Simulation summary

With derived from a search for surface states (r2SCAN), we obtain for scheelite hafnium germanate a bulk bandgap retention at the surface with a semilocal functional of 91 %. Calculations on TlHoS2 (R-3m) with derived from a search for surface states (r2SCAN+rVV10) (remark: 4f levels left out) yield a bulk bandgap retention at the surface with a semilocal functional of 100 %. Calculations on calcium tantalum oxynitride (#26) with derived from a search for surface states (r2SCAN) yield a bulk bandgap retention at the surface with a semilocal functional of 100 %. Calculations on BaY2O4 (Pnma) with derived from a search for surface states (r2SCAN) (remark: may differ on a face or cut of like energy) yield a bulk bandgap retention at the surface with a semilocal functional of 86 %. With derived from a search for surface states (r2SCAN), we obtain for Ga4Al2O9 (#165) a bulk bandgap retention at the surface with a semilocal functional of 94 %. With derived from a search for surface states (r2SCAN), we obtain for sillenite Bi12GeO20 (remark: may differ on a face or cut of like energy) a bulk bandgap retention at the surface with a semilocal functional of 95 %. With derived from a search for surface states (r2SCAN+rVV10), we obtain for AgZn2InTe4 (#121) (remark: may differ on a face or cut of like energy) a bulk bandgap retention at the surface with a semilocal functional of 95 %. Calculations on ordered ZnTe0.75Se0.25 (#215) with derived from a search for surface states (r2SCAN+rVV10) yield a bulk bandgap retention at the surface with a semilocal functional of 100 %. Calculations on double perovskite Ba2MgWO6 (Fm-3m) with derived from a search for surface states (r2SCAN) (remark: may differ on a face or cut of like energy) yield a bulk bandgap retention at the surface with a semilocal functional of 87 %. Calculations on CaZrN2 (#166) with derived from a search for surface states (r2SCAN) yield a bulk bandgap retention at the surface with a semilocal functional of 94 %. Calculations on Cu2ZnSiTe2Se2 (#5) with derived from a search for surface states (r2SCAN) yield a bulk bandgap retention at the surface with a semilocal functional of 0.00 %. With derived from a search for surface states (r2SCAN), we obtain for Pb3Ti2O7 (I4/mmm) a bulk bandgap retention at the surface with a semilocal functional of 100 %. With derived from a search for surface states (r2SCAN+rVV10), we obtain for Sr2P2Se6 (#14) (remark: may differ on a face or cut of like energy) a bulk bandgap retention at the surface with a semilocal functional of 95 %. Calculations on wurtzite aluminum nitride (#186) with derived from a search for surface states (r2SCAN) (remark: may differ on a face or cut of like energy) yield a bulk bandgap retention at the surface with a semilocal functional of 67 %. Calculations on cubic pyrochlore calcium pyrotantalate with derived from a search for surface states (r2SCAN) (remark: a learned potential puts a cut that couldn't be used 0.17 J/m² lower) yield a bulk bandgap retention at the surface with a semilocal functional of 24 %. Calculations on BaNd2ZnO5 (#140) with derived from a search for surface states (r2SCAN) (remark: may differ on a face or cut of like energy; 4f levels left out) yield a bulk bandgap retention at the surface with a semilocal functional of 100 %.